DFT results

When interstitial Zn in zinc-blende GaSb in F-43m is calculated with DD-RSH-CAM, the distance from the Zn atom to its nearest neighbour, Ga (charge +1) is 2.73 Å and the distance from the Zn atom to its nearest neighbour, Ga (charge 0) is 2.70 Å.